Task: estimate the HSE06+D3 result for TlBiO2 (C2/c).
Answer: E_form -0.90 eV atom⁻¹

Task: estimate the r2SCAN result for Ca3Au4 (R-3).
Answer: net magnetic moment μ 0.00 μB per atom

Q: What does r2SCAN give for La2Ir9Be4Pb2 (P6/mmm)?
A: The compression modulus is 160 GPa.

Task: estimate the the RPA on formation and cohesion (on PBE's orbitals) result for KCaLaH6 (P-6).
Answer: random-phase-approximation (RPA) formation energy -0.53 eV atom⁻¹

Task: estimate the r2SCAN result for CoTiVS4 (Imma).
Answer: ΔE = E(FM) − E(lowest order, noncollinear included) 118 meV per magnetic atom

Task: estimate the r²SCANh result for Rb2NbSCl5 (I4mm).
Answer: mean atomic volume 28.6 Å³ per atom

Task: estimate the r2SCAN result for K2CrF4 (I4/mmm).
Answer: volumetric mass density 3.01 g/cm³, energy relative to competing phases 110 meV per atom and E_coh 4.12 eV atom⁻¹

Q: What does r2SCAN give for Cs11Ni9O20 (P1)?
A: The calculated minimum direct band gap is 0.38 eV.

Q: What does HSE06 give for Tl2CdGeTe4 (I-42m)?
A: The calculated minimum direct band gap is 0.98 eV.

Q: What does HSE06 give for LuCd2NbO6 (P21/c)?
A: The mean atomic volume is 12.5 Å³ per atom.

Task: estimate the r2SCAN result for Hf2FePt (Fm-3m).
Answer: mean atomic volume 17.2 Å³ per atom

Task: estimate the r²SCAN+U result for LiYVO4 (P-421m).
Answer: E_form -3.01 eV atom⁻¹

Task: estimate the r2SCAN result for K4CrAgAs3 (P21/m).
Answer: volumetric mass density 3.22 g/cm³, energy relative to competing phases 39 meV per atom and E_coh 2.51 eV atom⁻¹

Task: estimate the r²SCAN+rVV10 result for PbMgMn2O6 (R-3).
Answer: E_form -2.15 eV atom⁻¹

Q: What does HSEsol give for ZnBeTe2 (I-42d)?
A: The calculated minimum direct band gap is 2.69 eV, the volumetric mass density is 5.53 g/cm³ and the energy relative to competing phases is 8 meV per atom.

Q: What does r²SCAN+D4 give for GePOBr7 (R3)?
A: The calculated band-gap energy is 3.40 eV.